Simulation summary

[r2SCAN on r2SCAN+rVV10 geometries] amorphous Al2O3 with 7.2 F atoms/nm², surface Al atom (bonded to F and 3 O, and to Cl of the adsorbate; 1.6 Å below the adsorbate-free surface's top heavy atom) beside intact adsorbed AlMe2Cl, coverage 0.90 × 10¹⁴ cm⁻² (remark: one small patch, and a learned potential made the glass; the surface is metastable, as it has a lower form; a bond of the surface opens): ground-state Bader charge of Al = 2.51 e, QTAIM charge of Al in the presence of the core hole, including the hole's charge = 2.90 e